Cu6AlGe (space group P4/mmm); PET-OMat-S (machine-learned potential); bulk modulus B: 125 GPa
CaCu6Ga2 (space group P4/mmm), on the lattice of CaCu6Si2; DFT-HSE06; bulk modulus B: 112 GPa
Pt3Rh2Al (space group Cmmm, no. 65), at the lattice parameters of Pt3Cu2Al; DFT-PBEsol; bulk modulus B: 324 GPa
HfZr2In (space group P4/mmm, no. 123); DFT-r2SCAN; bulk modulus B: 104 GPa
PdPtCu2O4 (space group P2/m, no. 10); MACE-MPA-0 (machine-learned potential); bulk modulus B: 119 GPa
Ta6WPd (space group I4/mmm, no. 139); DFT-HSE06; bulk modulus B: 222 GPa
Cd2ScPd3 (space group P4/mmm); PET-OMat-S (machine-learned potential); bulk modulus B: 108 GPa
TaCo (space group Pnma, no. 62); DFT-PBEsol; bulk modulus B: 246 GPa
RbTlZn2As2 (space group P-3m1, no. 164); PET-OMat-S (machine-learned potential); bulk modulus B: 33 GPa
LaPd2GeSb (space group P4/nmm); DFT-PBEsol; bulk modulus B: 116 GPa
HfZrAsP (space group P-6m2, no. 187); DFT-r2SCAN; bulk modulus B: 139 GPa
NbMoAuAl5 (space group Pmm2, no. 25); PET-MAD-S 1.6 (machine-learned potential); bulk modulus B: 137 GPa
ZrGeSi4N8 (space group I-4, no. 82); GFN1-xTB (tight binding) (remark: doubtful: the cell is unstable against strain in DFT); bulk modulus B: 178 GPa
Ru11Si5 (space group Pm-3m, no. 221), at the lattice parameters of Fe11Si5; DFT-PBEsol; bulk modulus B: 705 GPa
zinc-blende ZnPo; DFT-r2SCAN; bulk modulus B: 42 GPa
Nb4Co3Ni3Ti2 (space group Pm, no. 6); PET-OMat-S (machine-learned potential); bulk modulus B: 177 GPa
NbMoGa6 (space group P4/mmm, no. 123), at the lattice parameters of NbMoAl6; MACE-MPA-0 (machine-learned potential); bulk modulus B: 165 GPa
CdHg3S2Te2 (space group R3m, no. 160); DFT-PBEsol; bulk modulus B: 48 GPa
CaLiGa3 (space group I-4m2, no. 119); DFT-r2SCAN; bulk modulus B: 53 GPa
MgSc3C (space group Cmmm, no. 65); MACE-MPA-0 (machine-learned potential); bulk modulus B: 73 GPa
Co2PtNi (space group Pmma, no. 51); MACE-MPA-0 (machine-learned potential); bulk modulus B: 225 GPa
Mn7NiN2 (space group P4/mmm); MACE-MPA-0 (machine-learned potential); bulk modulus B: 146 GPa
NiCu4S5 (space group I-4, no. 82); MACE-MPA-0 (machine-learned potential); bulk modulus B: 75 GPa
Co3Si (space group Pm-3m, no. 221); DFT-HSE06; bulk modulus B: 175 GPa
Rb2Li2ZrS4 (space group C222, no. 21); DFT-PBEsol; bulk modulus B: 19 GPa
CoPd3 (space group P4/nmm, no. 129), at the lattice parameters of CoNi3; DFT-r2SCAN (remark: doubtful); bulk modulus B: 676 GPa
Cr6CSe2 (space group C2/m, no. 12); PET-OMat-S (machine-learned potential); bulk modulus B: 109 GPa
V7Cu (space group Im-3m, no. 229); PET-OMAD-S (machine-learned potential); bulk modulus B: 170 GPa
Ga6As5Sb (space group P3m1, no. 156); MACE-MPA-0+D3(BJ) (machine-learned potential); bulk modulus B: 68 GPa
Nb4W5 (space group P-3m1, no. 164); DFT-r2SCAN; bulk modulus B: 249 GPa
V2MnIr9 (space group P4/mmm, no. 123); DFT-PBEsol (remark: not the ground state); bulk modulus B: 339 GPa
Ti3NbFe2 (space group P4/mmm, no. 123); DFT-HSE06; bulk modulus B: 183 GPa